We ran HSE06 on near-interface V_Si in a SiO2/Si0.5Ge0.5(001) stack (Si0.5Ge0.5 strained to Si) (7.9 Å into Si0.5Ge0.5 from interface 1, local environment 2 Ge + 2 Si) (remark: one site in one model; this method missed its lab check) and found that its vertical charge transition level above the Si0.5Ge0.5 VBM (charge 0 → -1) is 0.41 eV, its E(q = -1, geometry of q = 0) − E(q = -1, relaxed geometry) is 0.16 eV, its vertical charge transition level above the Si0.5Ge0.5 VBM (charge -1 → 0) is 0.09 eV, its E(q = 0, geometry of q = -1) − E(q = 0, relaxed geometry) is 0.16 eV and its configuration coordinate displacement ΔQ for the 0/-1 transition is 2.6 amu^½ Å.